First-principles data

## Ag substituting for Pd in amorphous Pd₈₀Si₂₀, avg. over sites
RPBE on r2SCAN geometries results
remark: not checked against measurements; a learned potential made the glass
substitution energy (against bulk Ag and bulk Pd): 0.58 eV

## Ge_Ti defect 0.4 Å beneath the Si/Ti-terminated (210) surface of TiSi, lattice constants b < c < a
rev-vdW-DF2 results
remark: this method missed its lab check on pure metals
substitution energy (Ge taken from solid Ge, Ti returned to solid Ti): 1.97 eV
segregation energy (from the like site 5.1 Å deep, negative if this site is favored): -2.10 eV

## substitutional Pd at a site 3.0 Å below the Mo(100) surface
r2SCAN+rVV10 on rescaled rev-vdW-DF2 geometries results
remark: the same calculation in rev-vdW-DF2 missed its lab check on pure metals
substitution energy (Pd taken from solid Pd, Mo returned to solid Mo): 1.07 eV
segregation energy (from the like site 4.6 Å deep, negative if this site is favored): 0.18 eV

## Ir substituting for one Si atom at a depth of 4.2 Å in Si-terminated RhSi(011) (MnP structure), indices refer to a cell with b < a < c
BEEF-vdW on rescaled rev-vdW-DF2 geometries results
remark: the same calculation in rev-vdW-DF2 missed its lab check on pure metals
substitution energy (Ir taken from solid Ir, Si returned to solid Si): 3.55 eV

## Pd_Si defect 3.0 Å beneath the Co/Si-terminated (100) surface of CoSi
r2SCAN+rVV10 on rescaled rev-vdW-DF2 geometries results
remark: the same calculation in rev-vdW-DF2 missed its lab check on pure metals; the slab may have a lower magnetic state; the clean slab may be magnetic
substitution energy (Pd taken from solid Pd, Si returned to solid Si): 2.39 eV

## H in place of one Sc atom 2.6 Å below the Sc-terminated ScSi(010) surface, axes c < a < b, H sits at the side of the vacancy, whose formation is included
BEEF-vdW on rescaled rev-vdW-DF2 geometries results
remark: the same calculation in rev-vdW-DF2 missed its lab check on pure metals; run without spin, though it may be magnetic
substitution energy (H taken from gaseous ½ H2, Sc returned to solid Sc): 3.07 eV
segregation energy (from the like site 4.8 Å deep, negative if this site is favored): -0.13 eV

## Ir-substituted tetragonal MoSi₂(112) (Si-terminated, one Si → Ir, site depth 2.5 Å)
rev-vdW-DF2 results
remark: this method missed its lab check on pure metals
substitution energy (Ir taken from solid Ir, Si returned to solid Si): 1.77 eV
segregation energy (from the like site 4.4 Å deep, negative if this site is favored): -0.85 eV

## Ir in place of one Al atom 5.3 Å below the Al-terminated Al3Ta(110) surface
RPBE on rescaled rev-vdW-DF2 geometries results
remark: the same calculation in rev-vdW-DF2 missed its lab check on pure metals
substitution energy (Ir taken from solid Ir, Al returned to solid Al): -0.22 eV